DFT-r2SCAN gives AsLiSSe (space group Cm) (ε_biax = -1% in the (100) plane) a mh* (harmonic average over directions) of 0.091 m₀ and a median energy of optical transitions of 1.289 eV.